First-principles data

DFT-LDA run on rutile TiO2 with 1 Al for Ti and 1 F for O in 8 formula units, lowest arrangement found, (001) film at -2% biaxial strain, space group Cm, the ideal rutile cell's axes a ≤ b (remark: the same calculation in PBEsol on the r2SCAN+rVV10 structure missed its lab check) finished: optical dielectric constant along the a axis = 6.55, optical dielectric constant along the b axis = 6.55, ε^∞_cc = 7.43
PBEsol on r²SCAN+rVV10 geometries run on Ruddlesden-Popper Ba2ZrO4, stress-free, space group I4/mmm, the ideal Ruddlesden-Popper cell's axes a ≤ b (remark: this method missed its lab check; functionals give different space groups) finished: optical dielectric constant along the a axis = 4.51, optical dielectric constant along the b axis = 4.51, ε^∞_cc = 4.64